First-principles data

| compound | space group | case | experiment | theory | remark | ΔEf [eV per atom] |
|---|---|---|---|---|---|---|
| FePdSe4 | P21/c | - | - | r2SCAN | - | -0.2 |
| LaIr2AsSi | I4mm | - | - | HSE06 | - | -1.1 |
| Pt3Ni3Mg2 | Pmmm | - | - | r2SCAN | - | -0.4 |
| Al3Te2 | R-3m | - | - | PBEsol | - | -0.1 |
| YTiCu6 | Pmm2 | - | - | LDA | doubtful: it includes the strain energy of another functional's geometry | -0.1 |
| ordered Be2Hf0.25Zr0.75 | Fmmm | - | - | HSE06 | doubtful: it includes the strain energy of another functional's geometry | -0.2 |
| beta-BiI | C2/m | - | formation enthalpy = -0.289 eV/atom (298 K) | LDA | - | -0.7 |
| MnRh2Al4 | R-3m | - | - | PBEsol | - | -0.7 |
| Au2GaAsSe4 | I-4 | - | - | LAK | - | -0.1 |
| InTlF6 | R-3 | - | - | HSE06 | doubtful: it includes the strain energy of another functional's geometry | -2.2 |
| Fe6NO | R-3 | - | - | vdW-DF-cx | doubtful: it includes the strain energy of another functional's geometry | -0.3 |
| LiCdInTe2Se | P1 | P1 order with 56% unlike pairs | - | PBEsol | - | -0.6 |